Computed values

| formula | symmetry | system | functional | remark | result |
|---|---|---|---|---|---|
| L10 FeNi | P4/mmm | at a pressure of 4 GPa | GGA-PBEsol | without LO-TO splitting | ω<sub>max</sub>(Γ) 311 1/cm |
| Co<sub>4</sub>ZnGa<sub>3</sub> | R-3m | - | HSE | - | calculated band gap 0.0 eV |